Simulation summary

Si in the Σ11 (332) symmetric grain boundary with a [1$\bar{1}$0] tilt axis in bcc W, solute coverage of 1.06 nm⁻² by r²SCAN (remark: this method missed its lab check) → min. E$_{seg}$, E(most stable segregation site) − E(most stable site in bulk W) -1.36 eV